DFT results

crystal  space group  method  remark  energy of mixing from CaZnSn and BaZnSn in the P63mc structure [meV/atom]
ordered Ba0.25Ca0.75ZnSn  No. 8  BEEF-vdW  doubtful: it includes the strain energy of another functional's geometry  26.68